Computed values

Sr2YTaF12 (C222) | PBEsol (remark: doubtful) | harmonic mean of the directional hole effective masses 5.181 m0
orthorhombic SrPbHf2O6 (Amm2) | PW91 | harmonic mean of the directional hole effective masses 0.675 m0
rhombohedral InAlO3 (R32), +2.25% uniaxial strain along [0001] | r2SCAN (remark: doubtful) | harmonic mean of the directional hole effective masses 1.716 m0
rhombohedral K3SbTe4 (R3c), -1.6% uniaxial strain along [11-20] | PBE | harmonic mean of the directional hole effective masses 0.930 m0 | strain energy per atom 0.160 meV/atom | uniaxial stress (tension positive) -0.070 GPa
tetragonal sodium tetrathiostannate (P-421c), +2% uniaxial strain along [110], other dimensions held | LDA | harmonic mean of the directional hole effective masses 0.933 m0 | strain energy per atom 1.222 meV/atom | uniaxial stress (tension positive) 0.916 GPa
tetragonal ordered Ge0.2Si0.8C (I-4m2), +2.4% uniaxial strain along [110] | PBEsol (remark: doubtful) | harmonic mean of the directional hole effective masses 0.458 m0
triclinic Hf2ZrGe3N8 (P1) | r2SCAN+D3(BJ)-ATM (remark: doubtful) | harmonic mean of the directional hole effective masses 2.619 m0
monoclinic LaScHf2O7 (C2) | RPBE | harmonic mean of the directional hole effective masses 1.671 m0
rhombohedral MgAl2HfO6 (R32) | PBEsol | harmonic mean of the directional hole effective masses 0.801 m0
monoclinic ordered Sn0.5Ge1.5SiN4 (Pm) | PBE+D3(BJ) (remark: doubtful) | harmonic mean of the directional hole effective masses 1.562 m0
rhombohedral ordered In1.5Ga0.5S3 (R3), -1.5% biaxial strain in the (0001) plane | r2SCAN | harmonic mean of the directional hole effective masses 0.646 m0 | strain energy per atom 4.939 meV/atom | direction-averaged in-plane stress σip (positive for tension) -2.557 GPa
NaCaLaI6 (P312) | AM05 | harmonic mean of the directional hole effective masses 0.780 m0